DFT results

r²SCAN predicts that neutral V$_{Ir}$ (site 2 of 3) in Sr$_2$Ir$_4$ZnSn$_3$ intermetallic in P-4m2 (pure-element reservoirs, 30-atom supercell) has a formation energy of 0.74 eV. GGA-PBEsol gives the (100) surface of Sc3Zn7Ga2 in C2/m (4.2 Å film) a surface energy of 1.20 J/m2. r²SCAN predicts that Ge$_2$O$_{16}$Si$_4$SnZr in Cm has a formation energy of -2.50 eV/atom. HSE gives neutral V$_{O}$ (site 2 of 2) in C$_2$NO$_3$Ti$_6$ in C2/m (36 atoms per supercell) a density of states within about 0.4 eV of the Fermi level of 0.336 states/eV per atom. r²SCAN predicts that the (100) face of Fe$_4$CoPdNi$_2$ intermetallic in I4mm (9.0 Å thick layer) has a magnetic moment of 1.95 μB/atom. HSE gives O$_{N}$ (site 3 of 8) in scandium indium aluminum nitride Sc$_3$InAl$_4$N$_8$ in Pm (doped with 6.25% oxygen) a calculated widest gap near the Fermi level of 2.043 eV, a calculated gap between filled and empty levels of 0.442 eV, a net spin moment of the cell of 1 μB and a largest spin moment on one atom of 0.111 μB. GGA-PBEsol gives Cd$_{Ag}$ in Ag$_2$GeHgSe$_3$Te in Cm (substitution level 1/8) (remark: doubtful) a substitution energy of -0.61 eV. HLE17 predicts that Ge$_{C}$ in CSi$_5$ in P-4m2 (substitution level 1/8) has a density of states within about 0.4 eV of the Fermi level of 0.009 states/eV per atom.